formula & system & method & remark & result \\
\hline
polar orthorhombic (Pca21) ZrO2 with Ga on 6.25% of the cation sites and compensating vacancies on 1.56% of the O sites & (001) film at -2% biaxial strain, one quasi-random Zr30Ga2O63 cell, uniform polarization reversal with the polar and spacer layers swapping roles & DFT-r2SCAN & not checked against measurements; probably an upper bound & switching barrier 34.7 meV per formula unit \\
wurtzite AlN alloyed with Li and Hf at 12.5% and 25% of the cation sites, respectively & fully relaxed, one Al$_{30}$Hf$_{12}$Li$_{6}$N$_{48}$ SQS, uniform switching through the layered hexagonal (P6_3/mmc) structure & DFT (LDA) & not checked against measurements & switching barrier 19.3 meV per formula unit; energy of the reversed state relative to the start, with the dopants left in place 4.3 meV per formula unit; spontaneous polarization (half the charge switched along c) 95.3 μC/cm² \\
ZrO$_{2}$ (polar orthorhombic, No. 29) doped with Nb on 6.25% of cation sites and N on 3.12% of anion sites & zero stress, single Zr$_{30}$Nb$_{2}$O$_{62}$N$_{2}$ SQS, homogeneous polarization switching via the tetragonal phase & HSE06 on r²SCAN+rVV10 geometries & not checked against measurements & switching barrier 35.2 meV per formula unit \\
polar orthorhombic (Pca21) ZrO2 with La on 6.25% of the cation sites and compensating vacancies on 1.56% of the O sites & (111) film at -2% biaxial strain, one quasi-random Zr30La2O63 cell, lowest unconstrained path found for polarization reversal in 32 formula units & DFT-PBEsol & not checked against measurements & switching barrier 26.1 meV per formula unit \\
Mg- and Mo-codoped o-ZrO$_{2}$ (Pca2₁), Mg at 3.12% and Mo at 3.12% of the cation sublattice & stress-free, single Zr$_{30}$MgMoO$_{64}$ special quasirandom structure, lowest-barrier path found without constraints for polarization reversal in 32 formula units & HSE06 on r²SCAN+rVV10 geometries & not checked against measurements & switching barrier 14.2 meV per formula unit \\
wurtzite AlN alloyed with Mg and Ge at 25% and 25% of the cation sites, respectively & fully relaxed, one Al$_{24}$Mg$_{12}$Ge$_{12}$N$_{48}$ SQS, uniform switching through the layered hexagonal (P6_3/mmc) structure & DFT-r2SCAN & not checked against measurements & switching barrier 276.1 meV per formula unit; energy of the reversed state relative to the start, with the dopants left in place 13.6 meV per formula unit; spontaneous polarization (half the charge switched along c) 130.3 μC/cm² \\
polar orthorhombic (Pca21) HfO2 with Sc on 6.25% of the cation sites and compensating vacancies on 1.56% of the O sites & (111) film at +2% biaxial strain, one quasi-random Hf30Sc2O63 cell, uniform polarization reversal with the polar and spacer layers swapping roles & r²SCAN+rVV10 & not checked against measurements; another path to the same state is lower & switching barrier 75.3 meV per formula unit \\
wurtzite AlN alloyed with Sr and Sn at 12.5% and 12.5% of the cation sites, respectively & fully relaxed, one Al$_{36}$Sr$_{6}$Sn$_{6}$N$_{48}$ SQS, uniform switching through the layered hexagonal (P6_3/mmc) structure & HSE06 on r²SCAN+rVV10 geometries & not checked against measurements & switching barrier 275.6 meV per formula unit \\
ZrO$_{2}$ (polar orthorhombic, No. 29) doped with Sc on 6.25% of cation sites and Cl on 3.12% of anion sites & zero stress, single Zr$_{30}$Sc$_{2}$O$_{62}$Cl$_{2}$ SQS, homogeneous polarization switching via the tetragonal phase & DFT-r2SCAN & not checked against measurements & switching barrier 61.5 meV per formula unit; energy of the reversed state relative to the start, with the dopants left in place 19.1 meV per formula unit; spontaneous polarization (half the charge switched along c) 49.1 μC/cm² \\
GaN (wurtzite), Lu content 33.3% of cation sites & (0001) layer, +1% biaxial strain, one quasi-random Ga$_{32}$Lu$_{16}$N$_{48}$ structure, lowest polarization-inversion path found with no constraint on the path, 48 formula units & HSE06 on r²SCAN+rVV10 geometries & not checked against measurements & switching barrier 61.7 meV per formula unit \\
vacancy-compensated Lu-doped Pca2₁ ZrO$_{2}$, Lu on 6.25% of cation sites and vacancies on 1.56% of O sites & Zr$_{30}$Lu$_{2}$O$_{63}$ SQS (one configuration), (001) film strained biaxially by +2%, collective polarization reversal, anions crossing the cation planes, Pbcm-mediated & HSE06 on r²SCAN+rVV10 geometries & not checked against measurements & switching barrier 181.6 meV per formula unit \\
orthorhombic Pca2_1 ZrO$_{2}$:Ca (3.12% of cation sites) with compensating vacancies on 1.56% and additional uncompensated vacancies on 3.12% of the O sites & fully relaxed, one Zr$_{31}$CaO$_{61}$ SQS, uniform shift-across (SA) switching path through Pbcm, O passing through the cation planes & DFT-PBEsol & not checked against measurements & switching barrier 126.6 meV per formula unit; energy of the reversed state relative to the start, with the dopants left in place 10.9 meV per formula unit; spontaneous polarization (half the charge switched along c) 64.9 μC/cm² \\
vacancy-compensated Sc-doped Pca2₁ HfO$_{2}$, Sc on 12.5% of cation sites and vacancies on 3.12% of O sites & biaxially strained (-2%) (001) film, single Hf$_{28}$Sc$_{4}$O$_{62}$ SQS, coherent polarization reversal through the tetragonal structure & DFT (LDA) & not checked against measurements; the tetragonal structure is distorted & switching barrier 46.3 meV per formula unit; energy of the reversed state relative to the start, with the dopants left in place 24.4 meV per formula unit; spontaneous polarization (half the charge switched along c) 47.7 μC/cm² \\
vacancy-compensated Gd-doped Pca2₁ HfO$_{2}$, Gd on 6.25% of cation sites and vacancies on 1.56% of O sites & (001) layer under equibiaxial strain of +1%, one Hf$_{30}$Gd$_{2}$O$_{63}$ special quasi-random cell, domain-wall-free switching with interchange of spacer and polar sublayers & DFT-PBEsol & not checked against measurements & switching barrier 32.7 meV per formula unit; energy of the reversed state relative to the start, with the dopants left in place 15.3 meV per formula unit; spontaneous polarization (half the charge switched along c) 45.8 μC/cm² \\
vacancy-compensated Zn-doped Pca2₁ ZrO$_{2}$, Zn on 3.12% of cation sites and vacancies on 1.56% of O sites & (111) layer under equibiaxial strain of 0%, one Zr$_{31}$ZnO$_{63}$ special quasi-random cell, domain-wall-free switching with interchange of spacer and polar sublayers & r²SCAN+rVV10 & not checked against measurements & switching barrier 40.3 meV per formula unit; energy of the reversed state relative to the start, with the dopants left in place 18.8 meV per formula unit; spontaneous polarization (half the charge switched along c) 49.8 μC/cm²; spontaneous polarization (normal to the film) 29.1 μC/cm² \\
vacancy-compensated Y-doped Pca2₁ Hf$_{0.25}$Zr$_{0.75}$O$_{2}$, Y on 6.25% of cation sites and vacancies on 1.56% of O sites & stress-free, single Zr$_{23}$Hf$_{7}$Y$_{2}$O$_{63}$ special quasirandom structure, lowest-barrier path found without constraints for polarization reversal in 32 formula units & DFT-r2SCAN & not checked against measurements & switching barrier 31.8 meV per formula unit \\